DFT results

MgCd2SeTe2 (Cm), (010) surface, 6.7 Å film / LAK (remark: doubtful: it includes the strain energy of another functional's geometry) / γ_surf: 0.4 J m⁻²
rhombohedral In₂GaAl₂P₅ (R3m), (112̄0)-oriented surface, 4.0 Å thick film / DFT-PBEsol (remark: doubtful: it includes the strain energy of another functional's geometry) / γ_surf: 0.6 J m⁻²
monoclinic Pb₅S₂Se₃ (C2/m), (110)-oriented surface, 4.1 Å thick film / DFT (LDA) (remark: doubtful: it includes the strain energy of another functional's geometry) / γ_surf: 0.6 J m⁻²
hexagonal Ti₂GaAs₃ (P6̄m2), (112̄0)-oriented surface, 7.2 Å thick film / DFT-r2SCAN (remark: doubtful: it includes the strain energy of another functional's geometry) / γ_surf: 0.7 J m⁻²
tetragonal CaN₂ (I4/mmm), (100)-oriented surface, 10.6 Å thick film / PBE+D4 (remark: doubtful: it includes the strain energy of another functional's geometry) / γ_surf: 0.7 J m⁻²
fct PtFe, (110)-oriented surface, 9.5 Å thick film / AM05 (remark: doubtful: it includes the strain energy of another functional's geometry) / γ_surf: 2.7 J m⁻²
Ta2As3P (Cm), (010) surface, 8.3 Å film / revPBE (remark: doubtful: it includes the strain energy of another functional's geometry) / γ_surf: 1.6 J m⁻²
monoclinic In₂GaAlAs₄ (Cm), (010)-oriented surface, 4.2 Å thick film / DFT-PBE / γ_surf: 0.4 J m⁻²
Re3N (P-6m2), (11-20) surface, 4.2 Å film / DFT-PBEsol / γ_surf: 4.0 J m⁻²
hexagonal MoSi₂, (0001)-oriented surface, 6.6 Å thick film / DFT-PBE / γ_surf: 2.1 J m⁻²
orthorhombic TiSiO₄ (Pmn2₁), (100)-oriented surface, 4.2 Å thick film / DFT-PBE (remark: doubtful: it includes the strain energy of another functional's geometry) / γ_surf: 1.8 J m⁻²
MgAu2PbSn2 (R3m), (11-20) surface, 4.6 Å film / MACE-MPA-0 (machine-learned potential) / γ_surf: 0.5 J m⁻²
orthorhombic PdNiGe₂ (Pmn2₁), (100)-oriented surface, 3.5 Å thick film / PET-OMat-S (machine-learned potential) / γ_surf: 0.9 J m⁻²
monoclinic NiCuSe₂S₂ (P2/m), (110)-oriented surface, 11.6 Å thick film / DFT-PBEsol / γ_surf: 0.3 J m⁻²
tetragonal AgGaS₂, (110)-oriented surface, 8.0 Å thick film / DFT-PBE (remark: doubtful: it includes the strain energy of another functional's geometry) / γ_surf: 0.3 J m⁻²
Co (Fm-3m), (110) surface, 12.4 Å film / PET-OMat-S (machine-learned potential) / γ_surf: 2.5 J m⁻² [experiment: Co (Fm-3m): mean surface energy = 1.95 J/m² (solid at melting point)]
monoclinic NbAsP (C2/m), (100)-oriented surface, 16.1 Å thick film / DFT-PBE / γ_surf: 1.5 J m⁻²
orthorhombic BaCl₂ (Pnma), (010)-oriented surface, 4.7 Å thick film / DFT-PBE / γ_surf: 0.1 J m⁻²
body-centered cubic Au, (110)-oriented surface, 9.2 Å thick film / DFT-r2SCAN (remark: doubtful: it includes the strain energy of another functional's geometry) / γ_surf: 0.8 J m⁻² [experiment: Au (fcc, Fm-3m): mean surface energy = 1.4 J/m² (solid surface tension)]
NaLiCl2 (P4/mmm), (110) surface, 13.4 Å film / DFT-r2SCAN (remark: doubtful: it includes the strain energy of another functional's geometry) / γ_surf: 0.2 J m⁻²
MgCd2ZnS4 (P3m1), (11-20) surface, 6.0 Å film / PW91 (remark: doubtful: it includes the strain energy of another functional's geometry) / γ_surf: 0.4 J m⁻²
rhombohedral CuZn (R3̄m), (112̄0)-oriented surface, 5.3 Å thick film / DFT-PBE (remark: doubtful: it includes the strain energy of another functional's geometry) / γ_surf: 1.1 J m⁻²
α-cristobalite-like CO₂, (001)-oriented surface, 7.1 Å thick film / BLYP (remark: doubtful: it includes the strain energy of another functional's geometry) / γ_surf: -0.9 J m⁻²
orthorhombic AuSn₂Sb₂ (Aea2), (100)-oriented surface, 13.1 Å thick film / DFT-PBEsol / γ_surf: 0.3 J m⁻²